Calculated properties

ωB97X-D3(BJ) run on gaseous Sc(OH)(OEt)2⁺, doublet, cation of: diethoxo(hydroxo)scandium finished: lowest Hirshfeld spin population on one ethoxo ligand = 0.02, highest Hirshfeld spin population on one ethoxo ligand = 0.96